First-principles data

At the RPBE//rev-vdW-DF2 level, AlH2Br adsorbed on Mo(110) (remark: the same calculation in rev-vdW-DF2 missed its lab check on binding energies; some starts fell apart, so it may be short-lived) shows a harmonic free energy of adsorption at 10 Pa (200 °C) of -1.31 eV, a harmonic free energy of adsorption at 10 Pa (300 °C) of -1.05 eV and a harmonic free energy of adsorption at 10 Pa (400 °C) of -0.80 eV.

At the optB88-vdW//rev-vdW-DF2 level, CH2CHOH(ads) on Ru(0001) (remark: the same calculation in rev-vdW-DF2 missed its lab check on binding energies) shows a harmonic free energy of adsorption at 10 Pa (200 °C) of -0.10 eV, a harmonic free energy of adsorption at 10 Pa (300 °C) of 0.18 eV and a harmonic free energy of adsorption at 10 Pa (400 °C) of 0.45 eV.

According to r2SCAN+rVV10//rev-vdW-DF2, SiI(CH3)3(ads) on Cu(111) (remark: the same calculation in rev-vdW-DF2 missed its lab check on binding energies) has a harmonic free energy of adsorption at 10 Pa (200 °C) of 0.37 eV, a harmonic free energy of adsorption at 10 Pa (300 °C) of 0.61 eV and a harmonic free energy of adsorption at 10 Pa (400 °C) of 0.85 eV.

According to optB88-vdW//rev-vdW-DF2, MoOBr2 on the Mo/Si-terminated (110) surface of tetragonal MoSi2 (remark: the same calculation in rev-vdW-DF2 missed its lab check on binding energies) has a harmonic free energy of adsorption at 10 Pa (200 °C) of -3.27 eV, a harmonic free energy of adsorption at 10 Pa (300 °C) of -2.95 eV and a harmonic free energy of adsorption at 10 Pa (400 °C) of -2.64 eV.

At the rev-vdW-DF2 level, PtI2 adsorbed on Si-terminated PtSi(011) (axes b < a < c) (remark: this method missed its lab check on binding energies) shows a harmonic free energy of adsorption at 10 Pa (200 °C) of -3.21 eV, a harmonic free energy of adsorption at 10 Pa (300 °C) of -2.94 eV and a harmonic free energy of adsorption at 10 Pa (400 °C) of -2.67 eV.

According to optB88-vdW//rev-vdW-DF2, PF3(ads) on Ir(111) (remark: the same calculation in rev-vdW-DF2 missed its lab check on binding energies) has a harmonic free energy of adsorption at 10 Pa (200 °C) of -0.65 eV, a harmonic free energy of adsorption at 10 Pa (300 °C) of -0.40 eV and a harmonic free energy of adsorption at 10 Pa (400 °C) of -0.15 eV.

At the rev-vdW-DF2 level, AlCl on Al/Co-terminated CoAl(110) (remark: this method missed its lab check on binding energies) shows a harmonic free energy of adsorption at 10 Pa (200 °C) of -1.81 eV, a harmonic free energy of adsorption at 10 Pa (300 °C) of -1.57 eV and a harmonic free energy of adsorption at 10 Pa (400 °C) of -1.34 eV.

According to rev-vdW-DF2, TiBr4 adsorbed on an aluminum-terminated γ-TiAl(110) slab (remark: this method missed its lab check on binding energies) has a harmonic free energy of adsorption at 10 Pa (200 °C) of -1.02 eV, a harmonic free energy of adsorption at 10 Pa (300 °C) of -0.75 eV and a harmonic free energy of adsorption at 10 Pa (400 °C) of -0.48 eV.

According to rev-vdW-DF2, CH3N(CH3)CH2CHCH2 adsorbate on the aluminum-terminated (001) face of θ-CuAl2 (remark: this method missed its lab check on binding energies) has a harmonic free energy of adsorption at 10 Pa (200 °C) of -0.41 eV, a harmonic free energy of adsorption at 10 Pa (300 °C) of -0.10 eV and a harmonic free energy of adsorption at 10 Pa (400 °C) of 0.21 eV.

According to rev-vdW-DF2, CH4 adsorbed on Si-terminated IrSi(011) (axes b < a < c) (remark: this method missed its lab check on binding energies) has a harmonic free energy of adsorption at 10 Pa (200 °C) of 0.65 eV, a harmonic free energy of adsorption at 10 Pa (300 °C) of 0.80 eV and a harmonic free energy of adsorption at 10 Pa (400 °C) of 0.95 eV.

At the r2SCAN+rVV10//rev-vdW-DF2 level, CH3NCCH2 adsorbed on Al/Sc-terminated Al3Sc(111) (remark: the same calculation in rev-vdW-DF2 missed its lab check on binding energies) shows a harmonic free energy of adsorption at 10 Pa (200 °C) of -1.28 eV, a harmonic free energy of adsorption at 10 Pa (300 °C) of -0.99 eV and a harmonic free energy of adsorption at 10 Pa (400 °C) of -0.70 eV.

According to r2SCAN+rVV10//rev-vdW-DF2, adsorbed SiH3Cl on the Si termination of C49-TiSi2(021) (indexed with a < c < b) (remark: the same calculation in rev-vdW-DF2 missed its lab check on binding energies) has a harmonic free energy of adsorption at 10 Pa (200 °C) of 0.76 eV, a harmonic free energy of adsorption at 10 Pa (300 °C) of 1.00 eV and a harmonic free energy of adsorption at 10 Pa (400 °C) of 1.22 eV.

According to rev-vdW-DF2, cyclo[CH(SiI3)CHCHCHCH] adsorbed on Ni/Si-terminated NiSi(111) (remark: this method missed its lab check on binding energies) has a harmonic free energy of adsorption at 10 Pa (200 °C) of -0.50 eV, a harmonic free energy of adsorption at 10 Pa (300 °C) of -0.16 eV and a harmonic free energy of adsorption at 10 Pa (400 °C) of 0.17 eV.

According to RPBE//rev-vdW-DF2, Al(N(CH3)2)F2 adspecies on the Al-terminated (110) surface of Al3Ti (remark: the same calculation in rev-vdW-DF2 missed its lab check on binding energies) has a harmonic free energy of adsorption at 10 Pa (200 °C) of -0.10 eV, a harmonic free energy of adsorption at 10 Pa (300 °C) of 0.18 eV and a harmonic free energy of adsorption at 10 Pa (400 °C) of 0.47 eV.

According to RPBE//rev-vdW-DF2, AlH2(N,N′-dimethylacetamidinate) adsorbed on Al/Rh-terminated RhAl(110) (Me-amd: N,N'-dimethylacetamidinate) (remark: the same calculation in rev-vdW-DF2 missed its lab check on binding energies) has a harmonic free energy of adsorption at 10 Pa (200 °C) of -1.19 eV, a harmonic free energy of adsorption at 10 Pa (300 °C) of -0.92 eV and a harmonic free energy of adsorption at 10 Pa (400 °C) of -0.66 eV.

At the optB88-vdW//rev-vdW-DF2 level, H2O adsorbed on the Mo/N-terminated (001) surface of β-Mo2N (remark: the same calculation in rev-vdW-DF2 missed its lab check on binding energies) shows a harmonic free energy of adsorption at 10 Pa (200 °C) of 0.26 eV, a harmonic free energy of adsorption at 10 Pa (300 °C) of 0.48 eV and a harmonic free energy of adsorption at 10 Pa (400 °C) of 0.69 eV.

According to rev-vdW-DF2, c-C5H6/NiAl(110) (Al/Ni-terminated) (remark: this method missed its lab check on binding energies) has a harmonic free energy of adsorption at 10 Pa (200 °C) of 0.67 eV, a harmonic free energy of adsorption at 10 Pa (300 °C) of 0.94 eV and a harmonic free energy of adsorption at 10 Pa (400 °C) of 1.22 eV.

According to rev-vdW-DF2, SiH3N(CH3)2* on the Ni-terminated δ-Ni2Si(100) surface (axes b < a < c) (remark: this method missed its lab check on binding energies; some starts fell apart, so it may be short-lived) has a harmonic free energy of adsorption at 10 Pa (200 °C) of -0.81 eV, a harmonic free energy of adsorption at 10 Pa (300 °C) of -0.51 eV and a harmonic free energy of adsorption at 10 Pa (400 °C) of -0.22 eV.

According to rev-vdW-DF2, Ta(N(CH3)2)5 adsorbed on N-terminated ε-TaN(10-11) (remark: this method missed its lab check on binding energies; some starts fell apart, so it may be short-lived) has a harmonic free energy of adsorption at 10 Pa (200 °C) of -0.75 eV, a harmonic free energy of adsorption at 10 Pa (300 °C) of -0.36 eV and a harmonic free energy of adsorption at 10 Pa (400 °C) of 0.03 eV.

At the r2SCAN+rVV10//rev-vdW-DF2 level, N2H4 adsorbed on Rh(211) (remark: the same calculation in rev-vdW-DF2 missed its lab check on binding energies; the slab's lower magnetic state isn't used) shows a harmonic free energy of adsorption at 10 Pa (200 °C) of -0.70 eV, a harmonic free energy of adsorption at 10 Pa (300 °C) of -0.45 eV and a harmonic free energy of adsorption at 10 Pa (400 °C) of -0.20 eV.

According to RPBE//rev-vdW-DF2, SiO on Al/Ir-terminated IrAl(110) (remark: the same calculation in rev-vdW-DF2 missed its lab check on binding energies; a pose that displaces a surface atom is lower) has a harmonic free energy of adsorption at 10 Pa (200 °C) of -1.28 eV, a harmonic free energy of adsorption at 10 Pa (300 °C) of -1.04 eV and a harmonic free energy of adsorption at 10 Pa (400 °C) of -0.81 eV.

At the rev-vdW-DF2 level, cyclic surface species [CH(CH2CH3)CH2CH2CH2CH2] on the Si termination of NiSi2(111) (remark: this method missed its lab check on binding energies) shows a harmonic free energy of adsorption at 10 Pa (200 °C) of 0.72 eV, a harmonic free energy of adsorption at 10 Pa (300 °C) of 0.97 eV and a harmonic free energy of adsorption at 10 Pa (400 °C) of 1.22 eV.

According to r2SCAN+rVV10//rev-vdW-DF2, SiH2Cl2 adsorbed on Si-terminated CoSi2(111) (remark: the same calculation in rev-vdW-DF2 missed its lab check on binding energies) has a harmonic free energy of adsorption at 10 Pa (200 °C) of 0.80 eV, a harmonic free energy of adsorption at 10 Pa (300 °C) of 1.03 eV and a harmonic free energy of adsorption at 10 Pa (400 °C) of 1.25 eV.